Simulation summary

- amorphous HfO2 with 6.7 F/nm², reaction Hf* + 4 F* + 3 SiBr4(g) → Hf vacancy + HfFBr3(g) + 3 SiFBr3(g) at a top Hf atom (originally bonded to 5 F and 1 O), 1.19 nm² cell: rev-vdW-DF2//r²SCAN+rVV10 (remark: r2SCAN+rVV10 missed its lab check on which materials etch; one patch of a glass that a learned potential made; the surface is metastable, as it has a lower form) energy of the overall reaction per atom removed 2.62 eV
- InGaZnO4 in a low-density amorphous state at 5.53 g/cm³, In atom (neighbours O at 2.04, 2.15, 2.22 and 2.35 Å; H at 1.72 Å; nearest metal Ga at 3.29 Å; 1.72 Å from the defect) at interstitial H (charge -1; as H on metal; nearest metals In at 1.7 Å, Zn at 2.7 Å, In at 2.7 Å, Zn at 3.9 Å and Ga at 3.9 Å): LAK on r²SCAN geometries (remark: such values missed their lab check, which had only other elements; a learned potential made the glass; usually not the lowest form at this charge; includes a lasting rearrangement of the glass) ¹¹⁵In NQCC (C_Q) -477 MHz, EFG asymmetry parameter η 0.10
- bare Ru(0001), reaction Hf(NMe2)4 → Hf(NMe2)3* + NMe2* (Hf(NMe2)4 = tetrakis(dimethylamido)hafnium) at a full inhibitor layer of diethyl sulfide (bound by Et2S → C2H5S* + C2H5*; 2.5 per nm²), less one molecule per cell,, 1.57 nm² cell, gas at 10 Pa: transition-state theory on optB88-vdW//r²SCAN+rVV10 (remark: not checked against measurements; the inhibitors move aside, over an unknown barrier; the product can fall back, so it assumes a further step that takes 1 s; the top may be a constrained point on the way into the layer; with estimated vibrations) log10 of the net turnover frequency in s⁻¹ at 150 °C, neglecting competing reactions -7.9, log10 of the net turnover frequency in s⁻¹ at 250 °C, neglecting competing reactions -10.0, log10 of the net turnover frequency in s⁻¹ at 350 °C, neglecting competing reactions -11.6
- amorphous SiO2 surface with an OH density of 4.1 nm⁻², full inhibitor layer of butanethiol (bound by BuSH + OH* → C4H9S* + H2O), 1.45 nm² cell, 3.4 molecules per nm²: HSE06-D3(BJ)//r²SCAN+rVV10 (remark: r2SCAN+rVV10 missed its lab check on layers' densities and losses; one patch of a glass that a learned potential made; the full layer is unfavourable at 200 °C and 100 Pa; the slab has a lower form; this layer may not form) reaction energy per molecule, averaged over the layer 0.19 eV, reaction energy for returning the most weakly bound molecule to the layer 0.52 eV
- the reaction HCOOH* + F* → HCOO* + HF* on Mo(111): optB88-vdW//rev-vdW-DF2 (remark: not checked against measurements) ΔEr (each adsorbed species calculated separately) 0.50 eV
- Ti_5 on Si(111):CH3, one CH3 per outermost Si atom, lowest form found, unreacted with the surface: PBEsol (remark: the same calculation in r2SCAN+rVV10 missed its lab check; an atom lies within the surface; may include a change of the surface itself; includes the cost of raising sunken adatoms to the surface; rests on an intact structure that is metastable against reacting with the surface) binding energy per atom relative to isolated adatoms (positive = bound) -0.04 eV, adatom detachment energy (one atom, final state an isolated adatom) 1.28 eV